Computed values

## LaTiNbO6 (P-31c)
r2SCAN results
r2SCAN gap without the coupling: 3.87 eV

## Rb2ZnGeCl6 (R-3)
r2SCAN results
r2SCAN gap without the coupling: 2.11 eV

## CsMgSbTe3 (Cmc21)
r2SCAN results
r2SCAN gap without the coupling: 0.74 eV

## NaOH·H2O (Pbca)
r2SCAN results
r2SCAN gap without the coupling: 5.07 eV

## Tl6SeS2 (P31m)
r2SCAN results
r2SCAN gap without the coupling: 1.27 eV

## Fr5AuO2Te (P4/mmm)
r2SCAN results
r2SCAN gap without the coupling: 1.03 eV

## LiAgCu2Br4 (I-42m)
r2SCAN results
r2SCAN gap without the coupling: 1.45 eV

## Li6GeBr8 (Fm-3m)
r2SCAN results
r2SCAN gap without the coupling: 3.41 eV

## Lu2O2Se (P-3m1)
r2SCAN results
r2SCAN gap without the coupling: 2.51 eV

## Cu2MgSe2 (Pnnm)
r2SCAN results
r2SCAN gap without the coupling: 0.54 eV

## BaCdS2 (Pnma)
r2SCAN results
r2SCAN gap without the coupling: 2.15 eV

## Ba2AgInTe5 (Cmc21)
r2SCAN results
r2SCAN gap without the coupling: 0.57 eV

## Ac6UO12 (R-3)
r2SCAN results
r2SCAN gap without the coupling: 2.07 eV

## SrZnAsH (P3m1)
r2SCAN results
r2SCAN gap without the coupling: 1.66 eV

## Ca2Bi10O17 (P1)
r2SCAN results
r2SCAN gap without the coupling: 2.85 eV

## HfSiTe4 (Cmc21)
r2SCAN results
r2SCAN gap without the coupling: 0.56 eV